Calculated properties

r2SCAN with a full core hole run on a-In–Ga–Zn–O with cation ratio In:Ga:Zn = 2:3:1, O atom (neighbours Ga at 1.83 Å (which has 4 O), Ga at 1.94 Å (5 O), Zn at 2.25 Å (5 O), In at 2.38 Å (6 O); 2.39 Å from the defect) at an O vacancy (charge +2; the missing O was bonded to 2 Ga and 1 Zn; nearest metals Zn at 1.6 Å, Ga at 2.4 Å, Ga at 2.7 Å, Zn at 3.5 Å and Ga at 3.5 Å), 1 eV broadening, energies calibrated against the measured ZnO peak (remark: such values missed their lab check; a learned potential made the glass) finished: oxygen K-edge XAS onset (0.25 Mb cross-section threshold) = 532.25 eV, center of mass of the O K-edge XAS spectrum between 528 and 548 eV = 538.60 eV, energy position of peak 1 of 3 in the O K-edge X-ray absorption near-edge structure = 534.5 eV, energy of the 2nd of 3 peaks in the O K-edge XANES = 537.4 eV, energy of the 3rd of 3 peaks in the O K-edge XAS spectrum = 544.1 eV
rev-vdW-DF2 run on amorphous SiO₂ slab bearing 4.1 OH per square nanometer of surface, band of the C-C stretch of CH bonded to two C and Hf (the lower in wavenumber of 2 such; one mode per cell) at the reacting site after the step O-H* + O-Hf(C5H5)(NMe2)2* → (O)2Hf(C5H5)(NMe2)* + HNMe2 (earlier: HfCp(NMe2)3 binds at O-H and loses NMe2 as HNMe2), simulation cell of 1.5 nm² (remark: one small patch, and a learned potential made the glass; the product may have lower forms) finished: d_avg of the bonds involved in the stretching mode = 1.422 Å
PBEsol with a finer k-mesh on r2SCAN+rVV10 geometries run on a shorted capacitor of polar (Pca21) Hf0.5Zr0.5O2 (001) between ZrN(001) electrodes, 8 cation planes thick, ordered alloy, rock-salt ZrN strained to fit the film, abrupt single-domain model, polarization counted from cubic fluorite, polarized from bottom to top, with one O moved from the film's outermost layer into the electrode at the bottom interface, one per 53 Å², neutral cell (remark: the same calculation in r2SCAN+rVV10 missed its lab check; the defect may be spread over several sites; includes a slide or shear of the stack; includes the electrode's rearranging) finished: energy cost of moving the O atom from the film into the electrode = 3.38 eV
r2SCAN on r2SCAN+rVV10 geometries run on non-crystalline HfO₂ carrying 6.7 fluorine atoms per nm² of surface, C atom (bonded to 3 H and O) of intact adsorbed MeOH, areal coverage of 0.84 per square nanometer (remark: one small patch, and a learned potential made the glass; the surface is metastable, as it has a lower form; a bond of the surface opens) finished: ground-state Bader charge of C = 0.43 e, q_Bader(C) with the core hole (hole charge included) = -0.56 e, gain in QTAIM electron population of the adsorbate due to the core hole (exaggerates the charge transfer) = 0.11
GGA-PBEsol run on boron nitride (F4̄3m, No. 216), Asᵢ migration, path: the lowest for long-range travel, charge -1 (remark: not checked against measurements) finished: migration energy = 6.11 eV
HSE06 on r2SCAN geometries run on a-In–Ga–Zn–O with cation ratio In:Ga:Zn = 1:4:1, Ga atom (bonded to 4 O; to 5 O without the defect; 2.77 Å from the defect) at interstitial H (charge -1; as H on metal; nearest metals Ga at 1.6 Å, Zn at 2.4 Å, Ga at 2.8 Å, Zn at 2.9 Å and Ga at 3.0 Å) (remark: such values missed their lab check; a learned potential made the glass; usually not the lowest form at this charge) finished: ⁷¹Ga QCC (C_Q) = -18.9 MHz
r2SCAN+rVV10 run on bare GaAs(110), etch step (*As)2(*AsBr)GaBr → the surface without it + GaBr(g) (GaBr leaving; once the site has reacted with 1 Br2), 1.35 nm² cell (remark: a structure isn't fully relaxed; it's only for a move to another site; the saddle may be that of another motion) finished: ZPE correction to the activation barrier = -0.05 eV
HSE06 hybrid DFT run on magnesium oxide, Ag_Mg defect, charge +1, spin 1, about Oh symmetry, nucleus: Ag with 6 O at 2.15 Å, part of the defect and with the most spin (remark: transition-metal guests' couplings missed their lab check; the orbital term is left out, and may be large) finished: silver-107 anisotropic hyperfine interaction parameter b (with A∥ = a + 2b) = 0.00 MHz
ωB97M-V//ωB97X-D3(BJ) run on reaction of RhF₆ with CH₃CH₂OH to form Rh(CH₃CH₂O)F₅ and HF in the gas phase (remark: this method missed its lab check on activation energies) finished: ΔH‡(298 K) from separated reactants on the quartet surface = -66.1 kJ mol⁻¹
r2SCAN+rVV10 run on Pca2_1 Hf₀.₅Zr₀.₅O₂ (011) slab in vacuum (8 cation layers), polarization parallel to c, Hf and Zr on alternate planes, -3% in-plane biaxial strain, 1 × (OH⁻ added at the polarization's positive face, H⁺ added at its negative face) per 35 Å² cell (remark: not checked against measurements; it may have no barrier to the lower form; sensitive to the arrangement of H; only metastable; the k-mesh can miss a band edge) finished: EA of the positively polarized surface = 3.13 eV
r2SCAN meta-GGA run on palladium silicide (P6̄2m, No. 189), Y_Si defect, most favorable crystallographically distinct site (remark: not checked against measurements) finished: dissolution energy of Y with elemental bulk Y and Si as reference states = 0.06 eV
PBEsol ΔSCF on r2SCAN+rVV10 geometries run on fluorinated bixbyite Y₂O₃(111) surface (3.1 bridging F/nm²), O atom (in C5H7O2; bonded to C, and to Y of the surface) of reacted acetylacetone (enol) (split into C5H7O2 (on Y) and H (on O)), areal coverage of 0.52 per square nanometer (remark: its lab check passed, but had no case like this; other products may be lower) finished: O 1s binding energy (referenced to the vacuum level of the adsorbate-free surface, calibrated to one measured line) = 536.33 eV, O 1s relative binding energy (substrate line set to zero) = 2.11 eV